Calculated properties

PBEsol ΔSCF on r²SCAN geometries predicts that an In–O defect pair ($\mathrm{In_{Si}}$–$\mathrm{O_{i}}$) in diamond cubic silicon (charge +1, atom: O with 2 Si at 1.64 to 1.68 Å, part of the defect) (remark: such values missed their lab check; one k-point can split like atoms by about 0.3 eV; less sure, as charge may have moved towards the hole) has an O 1s core-level binding energy shift relative to interstitial O in charge state 0 of 0.66 eV.
PBEsol ΔSCF on r²SCAN geometries predicts that a substitutional P impurity at the O site in alpha-alumina in R-3c, no. 167 (charge +1, atom: O with 1 P at 1.84 Å and 3 Al at 1.92 to 2.09 Å, 1.8 Å from the defect) (remark: such values missed their lab check) has an O 1s core-electron binding energy shift (ΔCEBE) relative to the pristine lattice of 1.34 eV.
r²SCAN ΔSCF on HSE06 geometries predicts that an O atom (bonded to 1 Ga at 1.87 Å, 2 Zn at 2.04 to 2.17 Å and 1 In at 2.17 Å; 3.5 Å from the defect's centre; 4.1 Å into the amorphous InGaZnO4 from the interface) at interstitial H (charge +1; 4.7 Å into the amorphous InGaZnO4 from the interface) in a stack of amorphous Al2O3 on amorphous InGaZnO4 (remark: atoms' shifts narrowly missed their lab check; one small model of the interface; includes a wider rearrangement of the stack; not converged with the cell's size) has an O 1s core-level shift relative to the same atom in the defect-free structure of 0.42 eV.
HSE06 ΔSCF on r²SCAN geometries predicts that an O atom (of a hydroxyl; neighbours Ga at 1.84 Å (which has 4 O), In at 2.12 Å (5 O); H at 1.004 Å; 1.0 Å from the defect) at interstitial H (charge +1; as a hydroxyl; nearest metals Ga at 2.4 Å, In at 2.6 Å, Zn at 2.7 Å, Zn at 2.7 Å and Ga at 2.9 Å) in a-InGaZnO$_{4}$ obtained at a quenching rate of 3 K ps⁻¹ (remark: a learned potential made the glass; without the cell's charged background, about 0.2 eV higher per unit of positive charge) has an O 1s BE shift vs. mean O BE of the defect-free film of 1.41 eV.
r²SCAN ΔSCF on HSE06 geometries predicts that an O atom (bonded to 2 Si at 1.64 to 1.65 Å with an angle of 141°; 0.1 Å into the Si from the interface) in a stack of HfSiO$_{4}$-on-silicon system with (001) substrate orientation (remark: atoms' shifts narrowly missed their lab check; one small model of the interface; includes this model's interface dipole) has an O 1s core-level shift with respect to the mean binding energy in the a-HfSiO$_{4}$ interior of -0.37 eV.
r²SCAN ΔSCF gives an O atom (of a hydroxyl; neighbours Ga at 1.84 Å (which has 4 O), Zn at 1.93 Å (4 O); H at 1.039 Å; 1.04 Å from the defect) at interstitial H (charge -1; as a hydroxyl; nearest metals Ga at 2.2 Å, Zn at 2.2 Å, Ga at 2.5 Å, Zn at 2.6 Å and In at 3.1 Å) in amorphous 4:2:3 indium-gallium-zinc oxide (remark: a learned potential made the glass; metals trap two of the electrons, and in HSE06 such forms are almost never as stable as charge +1; includes a lasting rearrangement of the glass; without the cell's charged background, about 0.2 eV higher per unit of positive charge) an O 1s BE shift vs. mean O BE of the defect-free film of 0.53 eV.
HSE06 ΔSCF gives an O atom (bonded to 3 Al at 1.72 to 1.83 Å; 4.7 Å into the amorphous Al2O3 from the interface) in a stack of amorphous Al2O3 on amorphous SiO2 (remark: atoms' shifts narrowly missed their lab check; one small model of the interface) an O 1s core-level shift with respect to the mean binding energy in the a-Al$_{2}$O$_{3}$ interior of -0.61 eV.
r²SCAN ΔSCF predicts that an O atom (of a hydroxyl; neighbours Zn at 1.94 Å (which has 4 O), Ga at 1.96 Å (5 O), Zn at 2.23 Å (5 O); H at 0.978 Å; 0.98 Å from the defect) at interstitial H (charge +1; as a hydroxyl; nearest metals Ga at 2.3 Å, Zn at 2.4 Å, Ga at 2.5 Å, Zn at 2.7 Å and Ga at 2.9 Å) in amorphous In-Ga-Zn oxide (In:Ga:Zn = 1:2:1) (remark: a learned potential made the glass; without the cell's charged background, about 0.2 eV higher per unit of positive charge) has an O 1s BE shift vs. mean O BE of the defect-free film of 1.93 eV.
r²SCAN ΔSCF gives a substitutional Al impurity at the Ti site in anatase titanium dioxide in I4$_{1}$/amd, no. 141 (charge -1, atom: O with 2 Ti at 1.90 Å and 1 Al at 1.92 Å, 1.9 Å from the defect) (remark: such values missed their lab check) an O 1s core-electron binding energy shift (ΔCEBE) relative to the pristine lattice of -0.12 eV, an initial-state contribution to the O 1s core-level shift relative to the perfect crystal of -0.37 eV and a core-hole screening component of the oxygen 1s XPS chemical shift vs. the defect-free crystal of 0.25 eV.
r²SCAN ΔSCF predicts that an O atom (neighbours Zn at 1.90 Å (which has 4 O), Zn at 1.90 Å (4 O), In at 2.10 Å (5 O)) in amorphous 1:1:4 indium-gallium-zinc oxide (sample 1, generated by quenching, no defect introduced) (remark: not checked against measurements; a learned potential made the glass) has an O 1s BE shift vs. mean O BE of the defect-free film of -0.64 eV.
r²SCAN ΔSCF gives an O atom (bonded to 1 Mg at 1.91 Å and 2 Hf at 2.00 to 2.04 Å; bonded to the added Mg; 4.2 Å into the amorphous HfO2 from the electrode's outer plane) at Mg on Hf's site (3.1 Å into the amorphous HfO2 from the electrode's outer plane) in a stack of TiN(001)/a-HfO$_{2}$/TiN(001) (+5.2 O/nm²) (remark: atoms' shifts narrowly missed their lab check; one small model of the interface; the stack has a lower, rebuilt form; the shift's zero is unsure by a few tenths of an eV) an O 1s CLS vs. the mean BE 3–5.5 Å from the metal in defect-free a-HfO$_{2}$ of -0.89 eV.
r²SCAN ΔSCF on HSE06 geometries predicts that an O atom (bonded to 3 Al at 1.74 to 1.77 Å; 5.3 Å into the amorphous Al2O3 from the interface) in a stack of Al$_{2}$O$_{3}$-covered, indium-terminated InAs(001) (remark: atoms' shifts narrowly missed their lab check; one small model of the interface) has an O 1s core-level shift with respect to the mean binding energy in the a-Al$_{2}$O$_{3}$ interior of 0.68 eV.
HSE06 ΔSCF gives an O atom (bonded to 3 Al at 1.73 to 1.84 Å; 1.4 Å from the defect's centre; 3.6 Å into the amorphous Al2O3 from the interface at the Ga face (0001) of GaN) at an O vacancy (charge +2; 2.7 Å into the amorphous Al2O3 from the interface at the Ga face (0001) of GaN) in a stack of Al2O3 on GaN(0001) (remark: atoms' shifts narrowly missed their lab check; one small model of the interface; the glass has partly ordered; includes a wider rearrangement of the stack; atoms move off their sites) an O 1s core-level shift relative to the same atom in the defect-free structure of 1.67 eV.
PBEsol ΔSCF on r²SCAN+rVV10 geometries gives an O atom (bonded to Ru; one of 3 alike) of intact adsorbed RuO4 on F-terminated m-HfO$_{2}$(-111) (18.3 F nm⁻²) (adsorbed at a surface density of 0.76 × 10¹⁴ per cm²) (remark: not checked against measurements; the surface is metastable, as it has a lower form; a bond of the surface opens; less sure, as electrons probably drifted into a level that the hole pulls down) an O 1s binding energy minus that of O bonded to Ru in gaseous RuO$_{4}$ of -0.36 eV.
r²SCAN ΔSCF predicts that an O atom (of a hydroxyl; neighbours In at 2.10 Å (which has 4 O), In at 2.29 Å (6 O), In at 2.38 Å (6 O); H at 1.002 Å; 1.0 Å from the defect) at interstitial H (charge +1; as a hydroxyl; nearest metals In at 2.5 Å, In at 2.7 Å, In at 2.8 Å, In at 2.8 Å and In at 2.9 Å) in a-InZnO (In:Zn = 5:1) (remark: a learned potential made the glass; without the cell's charged background, about 0.2 eV higher per unit of positive charge) has an O 1s BE shift vs. mean O BE of the defect-free film of 1.56 eV.
PBEsol ΔSCF on r²SCAN geometries predicts that a Mg–N defect pair ($\mathrm{Mg_{Hf}}$–$\mathrm{N_{O}}$) in ordered Hf$_{0.5}$Zr$_{0.5}$O$_{2}$ in Pc, no. 7 (polar orthorhombic phase, Hf and Zr in alternate (001) planes, charge -1, on the O site with 2 Hf at 2.04 to 2.14 Å and 1 Zr at 2.17 Å, atom: O with 1 N at 1.52 Å, 1 Mg at 1.97 Å and 1 Zr at 2.12 Å, 1.5 Å from the defect) (remark: such values missed their lab check) has an O 1s BE shift referenced to the same crystallographic site in the pristine host of 1.12 eV and an O 1s core-level shift with respect to the site-averaged pristine bulk value of 0.89 eV.
PBEsol ΔSCF on HSE06 geometries gives an O atom (bonded to 2 Si at 1.63 to 1.66 Å with an angle of 130°; 3.4 Å from the defect's centre; 0.8 Å into the amorphous SiO2 from the interface) at a Si dangling bond (backed by three Si) (charge 0; spin moment 1 μB; 0.9 Å into the Si from the interface) in a stack of SiO2 on Si(001) (model 3) (remark: atoms' shifts narrowly missed their lab check; one small model of the interface; the mean of any spin-split line) an O 1s CLS vs. mean BE inside defect-free a-SiO$_{2}$ of -1.11 eV.
LAK ΔSCF on r²SCAN geometries gives an O atom (of a hydroxyl; neighbours Zn at 2.01 Å (which has 4 O), In at 2.15 Å (5 O), In at 2.23 Å (7 O); H at 0.997 Å; 1.0 Å from the defect) at interstitial H (charge -1; as a hydroxyl; nearest metals Zn at 2.4 Å, Zn at 2.5 Å, In at 2.5 Å, In at 2.6 Å and In at 2.7 Å) in a-InZnO (In:Zn = 1:1) (remark: a learned potential made the glass; it may ionize in a larger cell; metals trap two of the electrons, and in HSE06 such forms are almost never as stable as charge +1; includes a lasting rearrangement of the glass; without the cell's charged background, about 0.2 eV higher per unit of positive charge) an O 1s BE shift vs. mean O BE of the defect-free film of 1.34 eV.
r²SCAN ΔSCF on r²SCAN+rVV10 geometries gives an O atom (in C2H7OSi; bonded to H and Si; accepting an H bond from O, donating an H bond to O) of the adsorbed product of the step O-SiMe2(NMe2)* + H2O → O-SiMe2(OH)* + HNMe2 (earlier: SiMe2(NMe2)2 binds at O-H and loses NMe2 as HNMe2) on α-cristobalite SiO$_{2}$ (101) with silanol number α$_{OH}$ = 4.9 nm⁻² (single silanols) (adsorbed at a surface density of 0.61 × 10¹⁴ per cm²) (remark: not checked against measurements; the product may have lower forms) a ΔE$_{B}$(O 1s) relative to O bound to 2 H in H$_{2}$O(g) of -1.84 eV, an initial-state contribution to the O 1s core-level shift relative to O bonded to 2 H in gas-phase H$_{2}$O of 0.33 eV and a final-state effect on the O 1s core-electron binding energy shift from O bonded to 2 H in gaseous H$_{2}$O of -2.17 eV.
HSE06 ΔSCF on r²SCAN geometries gives an O atom (neighbours Ga at 1.92 Å (which has 4 O), Ga at 1.97 Å (4 O), In at 2.18 Å (5 O); 2.51 Å from the defect) at an O vacancy (charge +2; the missing O was bonded to 1 In and 2 Ga; nearest metals Ga at 2.3 Å, In at 2.3 Å, Ga at 2.8 Å, Ga at 3.2 Å and Ga at 3.2 Å) in amorphous 1:3:2 indium-gallium-zinc oxide (remark: not checked against measurements; a learned potential made the glass; without the cell's charged background, about 0.2 eV higher per unit of positive charge) an O 1s BE shift vs. mean O BE of the defect-free film of 0.64 eV.
HSE06 ΔSCF on r²SCAN geometries gives an O atom (neighbours In at 2.11 Å (which has 5 O), In at 2.12 Å (6 O), In at 2.21 Å (5 O), In at 2.32 Å (6 O)) in amorphous 2:1:1 indium-gallium-zinc oxide (sample 4, generated by quenching, no defect introduced) (remark: not checked against measurements; a learned potential made the glass) an O 1s BE shift vs. mean O BE of the defect-free film of 0.14 eV.
r²SCAN ΔSCF on HSE06 geometries predicts that an O atom (bonded to 1 H at 0.97 Å and 2 Si at 1.73 to 1.89 Å; bonded to the added H; 0.9 Å into the amorphous SiO2 from the interface) at interstitial H (charge +1; 1.4 Å into the amorphous SiO2 from the interface) in a stack of SiO$_{2}$ on the (001) surface of Si$_{0.75}$Ge$_{0.25}$ constrained in plane to the silicon lattice (remark: atoms' shifts narrowly missed their lab check; one small model of the interface; the alloy is an ordered stand-in; a final state kept from drawing electrons into an empty level) has an O 1s CLS vs. mean BE inside defect-free a-SiO$_{2}$ of 2.34 eV.
r²SCAN ΔSCF gives an O atom (neighbours Zn at 1.93 Å (which has 4 O), Zn at 1.95 Å (4 O), Zn at 2.01 Å (5 O), In at 2.45 Å (4 O); 3.71 Å from the defect) at an O vacancy holding one H (charge -1; as H on metal; the missing O was bonded to 1 In, 1 Ga and 2 Zn; nearest metals Ga at 1.9 Å, Zn at 2.0 Å, Zn at 2.3 Å, In at 2.9 Å and Zn at 3.5 Å) in amorphous 1:3:6 indium-gallium-zinc oxide (remark: not checked against measurements; a learned potential made the glass; it may ionize in a larger cell; metals trap two of the electrons, and in HSE06 such forms are almost never as stable as charge +1; without the cell's charged background, about 0.2 eV higher per unit of positive charge) an O 1s BE shift vs. mean O BE of the defect-free film of -1.02 eV.
r²SCAN ΔSCF on HSE06 geometries gives an O atom (bonded to 1 H at 0.96 Å and 2 Al at 1.79 to 1.81 Å; bonded to the added H; 4.3 Å into the amorphous Al2O3 from the interface) at an O vacancy with added 2 H (charge +2; 1.4 Å into the amorphous Al2O3 from the interface) in a stack of amorphous Al$_{2}$O$_{3}$ on an amorphous InGaZn$_{4}$O$_{7}$ substrate (remark: atoms' shifts narrowly missed their lab check; one small model of the interface; includes a wider rearrangement of the stack; includes this model's interface dipole) an O 1s CLS vs. mean BE inside defect-free a-InGaZn$_{4}$O$_{7}$ of 2.39 eV.